Simulation summary

Crystal & Space group & Case & Theory & Remark & Result \\
\hline
polar orthorhombic (Pca21) Hf0.5Zr0.5O2 with Ga on 6.25% of the cation sites and compensating vacancies on 1.56% of the O sites & - & (001) film at +2% biaxial strain, one quasi-random Hf15Zr15Ga2O63 cell, single domain, axis 1 the long one and 3 along the polarization as counted from fluorite & r2SCAN+rVV10 & not checked against measurements & stress-form piezoelectric constant (e33) -1.83 C/m2; stress-form piezoelectric constant (e31) -2.72 C/m2; stress-form piezoelectric constant (e32) -1.76 C/m2; stress-form piezoelectric constant (e15) -0.53 C/m2; stress-form piezoelectric constant (e24) 0.69 C/m2 \\
rutile titanium dioxide & - & Ti-site Pd, optimal growth conditions for doping, Pd at -0.08 eV and Ti at -7.76 eV on a chemical-potential scale where the pure elements are 0 & r2SCAN with HSE06 band edges & a lower state may be missing; not checked against measurements & ΔE$_{f}$(q = -3) with the Fermi energy at the VBM 8.15 eV; ΔE$_{f}$(q = -4) with the Fermi energy at the VBM 11.21 eV \\
amorphous In-Zn oxide (In:Zn = 1:5) & - & In atom (with a share of the trapped electrons; neighbours O at 2.09, 2.22, 2.23 and 2.31 Å; nearest metal In at 2.80 Å; 2.11 Å from the defect) at an O vacancy holding one H (charge -1; as H on metal; the missing O was bonded to 3 In; nearest metals In at 2.1 Å, In at 2.1 Å, In at 2.3 Å, In at 3.5 Å and Zn at 3.5 Å) & LAK on r2SCAN geometries & such values missed their lab check, which had only other elements; a learned potential made the glass; it may ionize in a larger cell; metals trap two of the electrons, and in HSE06 such forms are almost never as stable as charge +1 & ¹¹⁵In NQCC (C_Q) -188 MHz; EFG asymmetry parameter η 0.85 \\
Al3Nb & I4/mmm & randomly placed interstitial O atoms, D022 structure, 12.0 per 100 lattice sites, atoms at rest, averaged over directions & PBEsol + Kubo-Greenwood & not checked against measurements; over 15% unsure, as the sampled cells differ; the extrapolation to zero broadening is over 20% unsure; the true value may be far higher, owing to localization; the host has few or slow carriers, so it may be off severalfold; functionals differ widely on it & residual resistivity ρ$_{0}$ 532 μΩ·cm; concentration-normalised residual resistivity of the defects 44 μΩ cm per % of sites \\
the gas-phase reaction MoF6 + Si(NH2)3 → MoF5 + SiF(NH2)3 & - & second reactant: a molecular model of a K centre, which is a threefold Si with an unpaired electron; surface modeled: silicon nitride & CCSD(T)//ωB97X-D3(BJ) & not checked against measurements; the pair has a much lower bound form, so the molecule may stay on the site instead & reaction enthalpy ΔH$_{r}$ (298 K) -338.0 kJ mol⁻¹ \\
amorphous In-Ga-Zn-O (In:Ga:Zn = 3:1:1) & - & O atom (bonded to 2 In, 1 Ga and 1 Zn; 3.67 Å from the defect) at interstitial H (charge -1; as a hydroxyl; nearest metals In at 2.5 Å, Zn at 2.7 Å, In at 2.7 Å, In at 2.8 Å and Zn at 3.1 Å) & r²SCAN & such values missed their lab check; a learned potential made the glass; it may ionize in a larger cell; metals trap two of the electrons, and in HSE06 such forms are almost never as stable as charge +1 & ¹⁷O C_Q 1.89 MHz; EFG asymmetry parameter η 0.80 \\
aluminum-doped wurtzite ZnO (12.5% of the cation sites) with 6.25% compensating cation vacancies & - & fully relaxed, single Zn$_{39}$Al$_{6}$O$_{48}$ SQS, single domain & HSE & not checked against measurements & stress-form piezoelectric constant (e33) 1.18 C/m2; stress-form piezoelectric constant (e31) -0.55 C/m2; stress-form piezoelectric constant (e15) -0.39 C/m2; e$_{31}$,eff of a substrate-clamped thin film -1.10 C/m2 \\
a-InGaZnO$_{4}$ at a low density of 5.24 g/cm³ & - & O atom (neighbours Ga at 1.87 Å (which has 4 O), In at 2.02 Å (4 O), Zn at 2.17 Å (4 O); 1.84 Å from the defect) at an O vacancy (charge +2; the missing O was bonded to 1 In, 2 Ga and 1 Zn; nearest metals Ga at 1.9 Å, Ga at 2.0 Å, Zn at 2.1 Å, In at 2.5 Å and Zn at 3.7 Å) & LAK ΔSCF on r2SCAN geometries & not checked against measurements; a learned potential made the glass; includes a lasting rearrangement of the glass; without the cell's charged background, about 0.2 eV higher per unit of positive charge & core-electron binding energy shift ΔCEBE of O 1s from the O mean in the defect-free film -0.08 eV \\
hafnium oxide (HfO$_{2}$) & P2$_{1}$/c & baddeleyite form, lattice parameters a < b < c, monoclinic angle β = 100°, under (110)[001] shear stress only & RPBE & - & true shear stress τ at γ = 1.4% 1.05 GPa; true shear stress τ at γ = 3.5% 2.59 GPa; true shear stress τ at γ = 7% 4.92 GPa; true shear stress τ at γ = 8.8% 5.82 GPa; true shear stress τ at γ = 10.5% 6.27 GPa; true shear stress τ at γ = 11.4% 6.17 GPa \\
RuGa & Pm$\bar{3}$m & antiphase boundary with (112) as its boundary plane, shift vector 1/2[11$\bar{1}$], laterally offset from the ideal fault structure & PBEsol on r2SCAN geometries & the same calculation in r2SCAN missed its lab check & planar fault energy 597 mJ/m² \\
nickel monosilicide (NiSi) & Pnma & complex of two platinum atoms replacing two nickel atoms, MnP-type, supercell with 96 lattice sites, 3.41 Å apart after relaxation, sites 3.34 Å apart in the perfect lattice, 2 host neighbours in common & r²SCAN & - & change in relaxation volume upon pair formation 0.0 Å3; greatest distance moved by a host atom 0.12 angstrom; Bader charge on Pt -1.61 e; shortest Pt-Si interatomic distance 2.36 angstrom; displacement of Pt from the ideal lattice site 0.04 angstrom \\
beta-silicon nitride & P6$_{3}$/m & N vacancy, most stable geometry for each charge state & HSE & not checked against measurements & shift of the defect formation energy on -1.5% hydrostatic volume change, q = +1, Fermi level pinned at the valence band maximum -78 meV; shift of the defect formation energy on +1.5% hydrostatic volume change, q = +1, Fermi level pinned at the valence band maximum 59 meV; E$_{form}$(ε$_{biax}$ = -2%) − E$_{form}$(ε$_{biax}$ = 0), (001) plane, q = +1, E$_{F}$ = E$_{V}$ -259 meV; E$_{form}$(ε$_{biax}$ = +2%) − E$_{form}$(ε$_{biax}$ = 0), (001) plane, q = +1, E$_{F}$ = E$_{V}$ 71 meV; ΔE$_{form}$ (-1% strain, uniaxial stress ∥ [100], q = +1, E$_{F}$ at VBM, most stable orientation) -27 meV; ΔE$_{form}$ (+1% strain, uniaxial stress ∥ [100], q = +1, E$_{F}$ at VBM, most stable orientation) 19 meV \\